Computed values

## thortveitite-type Sc2Ge2O7, rhenium atom occupying a germanium lattice site (ReGe), 1 in 6
optB88-vdW results
remark: doubtful: it includes the strain energy of another functional's geometry
substitution energy: 2.17 eV

## triclinic ordered AlAs0.625Sb0.375 [P1], tin atom occupying an antimony lattice site (SnSb) (site 3 of 3), 1 in 6
r2SCAN meta-GGA results
remark: doubtful
substitution energy: 1.37 eV